DFT results

According to r2SCAN, the (11-22) surface of Zr10Ga3Bi3 (P-62m) has a surface energy of 1.47 J/m².
According to r2SCAN, the (101) surface of GaOF (P41212) has a surface energy of 0.91 J/m².
At the r2SCAN level, the Y5SiS4(110) surface (I4/m, tetragonal) shows a surface energy of 0.95 J/m².
According to r2SCAN, the CaGdHg2(211) surface (Fm-3m, cubic) has a surface energy of 0.91 J/m².
According to r2SCAN, the KZn4Sb3O12(10-11) surface (R3, rhombohedral) has a surface energy of 1.12 J/m².
At the r2SCAN level, the ZnZrN2(110) surface (Pna2_1, orthorhombic) (remark: may be polar) shows a surface energy of 1.68 J/m².
At the r2SCAN level, the (112) surface of Y2B4C (Immm) shows a surface energy of 1.51 J/m².
According to r2SCAN, the Fe6AlGe(113) surface (P4/mmm, tetragonal) has a surface energy of 2.04 J/m².